Calculated properties

Q: What does r²SCAN give for the 193Ir nuclear gamma resonance (NGR) spectrum of InIr₂Mg₄Ge (P-6m2)?
A: The mean isomer shift against Ir metal is 0.25 mm/s.